First-principles data

the reaction Ru(C2H4)Cp(CO)2* → RuCp(CO)2* + C2H4* on Ru(0001)
functional: optB88-vdW//rev-vdW-DF2
remark: this method puts whole depositions too far uphill
reaction energy relative to isolated adsorbed species, without coadsorbate interactions: 0.04 eV

breakdown of Mo(C2H5)F3 already adsorbed on molybdenum (110) into MoF3* and C2H5*
functional: r2SCAN+rVV10//rev-vdW-DF2
remark: this method puts whole depositions too far uphill
reaction energy relative to isolated adsorbed species, without coadsorbate interactions: -0.28 eV